First-principles data

* orthorhombic Pd₅LaP₂ [Immm, no. 71], (103) facet: r2SCAN vacuum work function 4.3 eV
* orthorhombic InZnIr [Pmmm, no. 47], (111) facet: r2SCAN vacuum work function 4.6 eV
* trigonal Mn₂YbSb₂ [P-3m1, no. 164], (20-21) facet: r2SCAN vacuum work function 3.4 eV
* tetragonal Cu₆ScSi₂ [P4/mmm, no. 123], (102) facet: r2SCAN vacuum work function 4.3 eV
* hexagonal CuSb [P6₃/mmc, no. 194], (11-22) facet: r2SCAN vacuum work function 4.6 eV
* MgCdGa [Pnma], (101) surface: r2SCAN+rVV10 vacuum work function 3.8 eV
* tetragonal In₄CdNi [I4/mcm, no. 140], (114) facet, nonmagnetic calculation: r2SCAN vacuum work function 4.1 eV
* tetragonal CrVC₂ [P4/mmm, no. 123], (210) facet: PBEsol vacuum work function 4.6 eV